Computed values

Ba₂HgSOBr₂ in Cm by HISS+SOC (remark: doubtful: the cell and its end members may not have kept one structure) → energy of mixing from Ba2HgO2Br2 and Ba2HgS2Br2 in the C2/m structure 45.92 meV/atom